First-principles data

We ran r2SCAN meta-GGA on Au2ZnIn2 in Pmmn and found that its orbital-resolved DOS at EF for Au 5d (eV⁻¹ per Au atom) is 0.064, its orbital-resolved DOS at EF for Zn 3d (eV⁻¹ per Zn atom) is 0.006, its orbital-resolved DOS at EF for In 5s (eV⁻¹ per In atom) is 0.092 and its orbital-resolved DOS at EF for In 5p (eV⁻¹ per In atom) is 0.33.